Calculated properties

Task: estimate the HLE17 result for orthorhombic Mg₂Rh₃Si (Cmmm).
Answer: density of electronic states g(E) within roughly 0.4 eV on either side of the Fermi level 0.240 states/eV per atom

Task: estimate the WC result for a (100)-oriented tetragonal LaPtGe₃ surface (I4mm) (film 9.0 angstroms in thickness).
Answer: WF 3.90 eV